GeSb<sub>2</sub>Se<sub>2</sub>Te<sub>2</sub> in R3m, no. 160
functional: DFT-LDA
arithmetic mean of the Voigt and Reuss shear moduli: 28.80 GPa
modulus of elasticity (Hill average): 71.41 GPa
c<sub>11</sub>: 98.87 GPa
c<sub>12</sub>: 25.45 GPa
c<sub>13</sub>: 30.40 GPa

SnSi<sub>6</sub>C<sub>7</sub> in R3m, no. 160
functional: GFN1-xTB (tight binding)
arithmetic mean of the Voigt and Reuss shear moduli: 125.8 GPa
modulus of elasticity (Hill average): 312.4 GPa
c<sub>11</sub>: 397.7 GPa
c<sub>12</sub>: 127.5 GPa

YScInN3 in Imm2
functional: PET-OMAD-S (machine-learned potential)
arithmetic mean of the Voigt and Reuss shear moduli: 99.39 GPa
modulus of elasticity (Hill average): 249.7 GPa
ν<sub>H</sub>: 0.256
isotropic aggregate V<sub>P</sub>: 6.914 km s⁻¹
isotropic aggregate V<sub>S</sub>: 3.960 km s⁻¹
Debye temperature (elastic): 561.5 K

GeWO<sub>5</sub> in Pmc2<sub>1</sub>, no. 26
functional: SevenNet-0 (machine-learned potential)
arithmetic mean of the Voigt and Reuss shear moduli: 24.75 GPa
modulus of elasticity (Hill average): 59.61 GPa
highest phonon frequency at q = 0 for the cell used in the calculation: 944.7 cm^-1

CoCu in P-6m2, no. 187
functional: MEAM (force field)
arithmetic mean of the Voigt and Reuss shear moduli: 63.61 GPa
modulus of elasticity (Hill average): 172.3 GPa
c<sub>11</sub>: 297.4 GPa
c<sub>12</sub>: 152.4 GPa
c<sub>13</sub>: 146.6 GPa
c<sub>33</sub>: 287.8 GPa

In<sub>4</sub>Al<sub>4</sub>AsP<sub>3</sub>Bi<sub>4</sub> in Imm2, no. 44
functional: PET-OMat-S (machine-learned potential)
arithmetic mean of the Voigt and Reuss shear moduli: 19.27 GPa
modulus of elasticity (Hill average): 50.59 GPa
highest phonon frequency at q = 0 for the cell used in the calculation: 346.1 cm^-1
mixing enthalpy with respect to Pmm2 InAlAsBi and Pmm2 InAlPBi: 1.162 meV per atom

Zn<sub>2</sub>SO in P-4m2, no. 115
functional: BLYP
remark: doubtful: the differences between the cells may be largely numerical noise or rounding
arithmetic mean of the Voigt and Reuss shear moduli: 32.10 GPa
modulus of elasticity (Hill average): 85.40 GPa

SrPb<sub>2</sub>F<sub>6</sub> in P-3m1, no. 164
functional: SevenNet-0 (machine-learned potential)
arithmetic mean of the Voigt and Reuss shear moduli: 26.18 GPa
modulus of elasticity (Hill average): 68.68 GPa
c<sub>11</sub>: 95.56 GPa
c<sub>12</sub>: 43.36 GPa
c<sub>13</sub>: 44.81 GPa
c<sub>33</sub>: 90.42 GPa

In2Ga2P2SbAs in Pm
functional: DFT (PBEsol)
arithmetic mean of the Voigt and Reuss shear moduli: 32.51 GPa
modulus of elasticity (Hill average): 83.05 GPa
highest phonon frequency at q = 0 for the cell used in the calculation: 351.9 cm^-1
mixing enthalpy with respect to Pmc21 InGaPSb and Pmc21 InGaPAs: 11.09 meV per atom
ν<sub>H</sub>: 0.277
Vickers hardness H<sub>V</sub> from an empirical formula: 4.909 GPa

CoPtCu<sub>5</sub> in Cm, no. 8
functional: EAM (force field)
arithmetic mean of the Voigt and Reuss shear moduli: 55.06 GPa
modulus of elasticity (Hill average): 146.8 GPa
ν<sub>H</sub>: 0.333
isotropic aggregate V<sub>P</sub>: 4.354 km s⁻¹
isotropic aggregate V<sub>S</sub>: 2.180 km s⁻¹
Debye temperature (elastic): 320.6 K

Cs<sub>2</sub>Na<sub>2</sub>PBr in P4mm, no. 99
functional: PET-OMat-S (machine-learned potential)
arithmetic mean of the Voigt and Reuss shear moduli: 6.28 GPa
modulus of elasticity (Hill average): 15.95 GPa
c<sub>11</sub>: 27.85 GPa
c<sub>12</sub>: 2.39 GPa
c<sub>13</sub>: 8.48 GPa
c<sub>33</sub>: 13.15 GPa

LiFe<sub>6</sub>Si<sub>3</sub>Ge in R3m, no. 160
functional: PET-OMat-S (machine-learned potential)
arithmetic mean of the Voigt and Reuss shear moduli: 66.08 GPa
modulus of elasticity (Hill average): 174.9 GPa
highest phonon frequency at q = 0 for the cell used in the calculation: 476.9 cm^-1
mixing enthalpy with respect to R-3m LiFe<sub>6</sub>Ge<sub>4</sub> and R-3m LiFe<sub>6</sub>Si<sub>4</sub>: 3.538 meV per atom